DFT results

Q: What does r2SCAN+rVV10 give for the etch step (*Ge)2(*GeH)SiH + Cl2(g) → (*Ge)2SiHCl + *GeHCl (Cl2 breaking the Si-Ge dimer bond) on Si0.5Ge0.5(100)-(2×1), with one H on each dimer atom (at a site where one Si atom starts bonded to H at 1.49, Ge at 2.38, Ge at 2.39, Ge at 2.44 Å, 1.22 nm² cell) (remark: one random arrangement of the alloy)?
A: The r(Si–Cl) for the newly formed bond, product is 2.06 angstrom and the r(Ge–Cl) for the newly formed bond, product is 2.18 angstrom.

Q: What does r2SCAN+rVV10 give for the etch step (*CH2)2(*O)SiF + HCl(g) → (*CH2)2SiClF + *OH (HCl breaking the Si-O back bond; CH2 in place of two of the site's O neighbours) on α-cristobalite SiO2(101) with 4.9 single silanols per nm² (1.63 nm² cell)?
A: The length of the new silicon–chlorine bond in the reaction product is 2.09 angstrom and the length of the new oxygen–hydrogen bond in the reaction product is 0.97 angstrom.

Task: estimate the r2SCAN+rVV10 result for the etch step (*N)2(*NH)Si(OH) + HCl(g) → (*N)2(*NH)SiCl + H2O(g) (HCl replacing OH) on β-Si3N4(0001) with surface group densities of 6.0 nm⁻² for OH and 6.0 nm⁻² for NH (A_cell = 1.50 nm²) (remark: the surface is metastable, as it has a lower form).
Answer: length of the new silicon–chlorine bond in the reaction product 2.07 angstrom

Q: What does r2SCAN+rVV10 give for the etch step (*Si)(*SiH)2SiH + HCl(g) → (*Si)(*SiH)2SiCl + H2(g) (HCl replacing H) on Si(110) surface with each topmost Si atom bonded to one H atom (A_cell = 1.25 nm²)?
A: The length of the new silicon–chlorine bond in the reaction product is 2.09 angstrom.

Task: estimate the r2SCAN+rVV10 result for the etch step (*NH)(*O)SiF2 + HCl(g) → (*O)SiClF2···*NH2 (HCl adding across the Si-N back bond; once the site has reacted with 1 HF) on amorphous Si2N2O surface bearing 1.7 NH2 groups, 3.4 OH groups and 3.4 NH groups per square nanometer (at the Si initially coordinated to two F (1.58, 1.60 Å), one O (1.62 Å) and one N (1.68 Å), 1.18 nm² surface cell) (remark: its edge-sharing tetrahedra may be unusually reactive; one patch of a glass that a learned potential made; one site of one small amorphous model; other bonds change too; the surface is metastable, as it has a lower form).
Answer: length of the new silicon–chlorine bond in the reaction product 2.26 angstrom and length of the new nitrogen–hydrogen bond in the reaction product 1.02 angstrom

Q: What does r2SCAN+rVV10 give for the reaction Si-H* + MoO2Cl2 → Si-Cl* + MoHO2Cl on (0001) face of 4H-SiC with a single hydrogen atom on every outermost silicon (in-plane cell area 0.98 nm²) (remark: on the hexagonally stacked one of this polytype's two terraces)?
A: The d_Si-Cl (new bond, product state) is 2.07 angstrom.